Simulation summary

Compound & Space group & System & Theory & Remark & Result \\
\hline
cubic KBr(100) deposited on cubic YNiBi(110), fit 3 & - & - & r²SCAN+rVV10 & - & work of interfacial separation 0.448 J/m^2; shortest interatomic distance across the interface 2.56 Å; interface dipole potential -2.08 eV \\
face-centered cubic Pb(100)/rhombohedral BaTiF$_6$(11$\bar{2}$0) contact & - & - & r²SCAN+rVV10 with HSE06 band edges & this method failed a lab check: a barrier's change between two metals on one substrate & n-type barrier height 0.600 eV; p-type barrier height 6.04 eV \\
hexagonal Ta$_2$AlC(0001) deposited on cubic Ge(110), fit 2 & - & - & r²SCAN+rVV10 & this method failed a lab check: work of separation & work of interfacial separation 3.56 J/m^2 \\
body-centered cubic Ta(110) deposited on orthorhombic PtSi(100) & - & - & r²SCAN+rVV10 & - & work of interfacial separation 4.18 J/m^2; shortest interatomic distance across the interface 2.40 Å; interfacial contact potential -0.150 eV \\
Zn$_{0.6875}$Cd$_{0.3125}$Se–Cd$_{0.8125}$Mg$_{0.1875}$S heterointerface, coherently strained to (001)-oriented CdS$_{0.8125}$Se$_{0.1875}$ & - & - & HSE06 + spin-orbit coupling & - & conduction band discontinuity ΔE$_c$ (positive if higher in the second layer) -0.132 eV; valence band discontinuity ΔE$_v$ (positive if higher in the first layer) 0.744 eV; calculated bandgap of the first layer 1.80 eV; calculated bandgap of the second layer 2.41 eV \\
HfSi$_3$ gate electrode on a-HfO$_2$ & - & - & r²SCAN & a learned potential made the glass & metal work function after separation from the dielectric 4.19 eV; unrelaxed interfacial separation energy per unit area 1.74 J/m^2 \\
W$_2$Mo$_2$Re & I4/mmm & - & GGA-PBEsol & - & mean atomic volume 15 Å³ per atom \\
NaSbO$_3$–PbTi$_{0.75}$Ge$_{0.25}$O$_3$ heterointerface, coherently strained to (001)-oriented NdGaO$_3$ & - & - & a dielectric-dependent hybrid + spin-orbit coupling & - & valence band discontinuity ΔE$_v$ (positive if higher in the first layer) -2.06 eV; calculated bandgap of the first layer 3.60 eV; calculated bandgap of the second layer 2.47 eV \\
face-centered cubic Ac(111) deposited on cubic BAs(111)B & - & - & r²SCAN+rVV10 & - & shortest interatomic distance across the interface 3.21 Å \\
Mg$_3$Al gate electrode on a-HfO$_2$ & - & - & r²SCAN & a learned potential made the glass & metal work function after separation from the dielectric 3.54 eV \\
face-centered cubic Al(110) deposited on cubic GaN(110) & - & - & r²SCAN+rVV10 & this method failed a lab check: work of separation & work of interfacial separation 2.18 J/m^2 \\
orthorhombic TiSi(001) deposited on cubic ZnTe(110) & - & - & r²SCAN+rVV10 & this method failed a lab check: work of separation & work of interfacial separation 0.942 J/m^2 \\
hexagonal CdS(10$\bar{1}$0)/zircon-type HfSiO$_4$(100) & - & - & r²SCAN+rVV10 with HSE06 band edges & - & valence band discontinuity ΔE$_v$ (positive if higher in the film) 3.05 eV; conduction band discontinuity ΔE$_c$ (positive if higher in the film) -2.05 eV \\
cubic Co$_2$MnSi(110) deposited on γ-Mg$_2$GeO$_4$(110) & - & - & r²SCAN+rVV10 & this method failed a lab check: work of separation & work of interfacial separation 1.80 J/m^2 \\
AlAs0.0625P0.9375/ZnS on AlAs0.0625P0.9375(110) & - & - & HSE06 + spin-orbit coupling & - & valence band discontinuity ΔE$_v$ (positive if higher in the first layer) 0.646 eV; calculated bandgap of the first layer 2.21 eV; calculated bandgap of the second layer 3.14 eV \\
rhombohedral KLaTe$_2$(01$\bar{1}$2)/orthorhombic ScAlO$_3$(110) & - & - & r²SCAN+rVV10 with HSE06 band edges & - & valence band discontinuity ΔE$_v$ (positive if higher in the film) 2.97 eV; conduction band discontinuity ΔE$_c$ (positive if higher in the film) -1.61 eV \\
P63/mmc NiSb(10-10) on Fm-3m NaCl(100) & - & - & r²SCAN+rVV10 & - & shortest interatomic distance across the interface 3.33 Å; interface dipole potential 0.160 eV \\
rock-salt NbN(100) deposited on B1 LiF(100) & - & - & r²SCAN+rVV10 & - & shortest interatomic distance across the interface 2.29 Å; interface dipole potential 0.666 eV \\
Zn$_8$TeSe$_2$S$_5$ & P1 & - & r²SCAN & - & B$_0$ 70 GPa \\
interface between Tb and CdSe(10$\bar{1}$0) & - & - & r²SCAN with HSE06 band edges & this method failed a lab check: a barrier's change between two contacts on one III–V crystal; this method failed a lab check: a barrier's change between two nitrides or other such compounds on Si or Ge; 4f levels left out & n-type barrier height -0.317 eV; p-type barrier height 1.73 eV \\
rhombohedral LaCuO$_3$ & - & - & r²SCAN+U & - & calculated direct band gap 1.14 eV \\
P63/mmc Ru(0001) on Pnma PtSi(011), fit 3 & - & - & r²SCAN+rVV10 & - & work of interfacial separation 3.65 J/m^2; shortest interatomic distance across the interface 2.26 Å; interfacial contact potential 0.0257 eV \\
Fm-3m CaF2(110) on Pbam Bi2Al4O9(010) & - & - & r²SCAN+rVV10 & - & work of interfacial separation 0.489 J/m^2; shortest interatomic distance across the interface 2.49 Å; interface dipole potential 0.351 eV \\
cubic CdS(110) deposited on orthorhombic LaYO$_3$(100) & - & - & r²SCAN+rVV10 & - & work of interfacial separation 1.15 J/m^2; shortest interatomic distance across the interface 2.17 Å; interface dipole potential 0.906 eV \\
La$_2$Co$_3$Si$_5$ & Ibam & - & r²SCAN & the crystal is unstable & driving force (−ΔE) for reaction with solid copper 1.23 eV per Cu atom \\
fcc Ni(100) deposited on tetragonal SnF$_4$(001) & - & - & r²SCAN+rVV10 & this method failed a lab check: work of separation & work of interfacial separation 0.723 J/m^2 \\
interface between Ti and GaP(110) & - & - & r²SCAN & - & areal energy density of the interface -2.14 J/m^2 \\
tetragonal Hf$_3$Te$_2$(001)/tetragonal LaOCl(001) contact & - & - & r²SCAN+rVV10 with HSE06 band edges & this method failed a lab check: a barrier's change between two metals on one substrate & n-type barrier height 1.68 eV; p-type barrier height 3.93 eV \\
Fm-3m CeO2(110) on F-43m GaP(110) & - & - & r²SCAN+rVV10 & - & work of interfacial separation 1.47 J/m^2; shortest interatomic distance across the interface 1.91 Å; interface dipole potential -2.20 eV \\
TiRhAs & Pnma & compare: structure & LDA against the same structure relaxed again & - & LDA energy relative to the lower-energy structure reported for its trial -28 meV atom⁻¹ \\
hexagonal BeO(10$\bar{1}$0) deposited on B1 MgO(100) & - & - & r²SCAN+rVV10 & - & work of interfacial separation 0.757 J/m^2; shortest interatomic distance across the interface 1.69 Å; interface dipole potential 0.999 eV \\
cubic Ir(100) deposited on A15 Nb$_3$Au(100), fit 2 & - & - & r²SCAN+rVV10 & - & work of interfacial separation 5.86 J/m^2; shortest interatomic distance across the interface 2.61 Å; interfacial contact potential 1.22 eV \\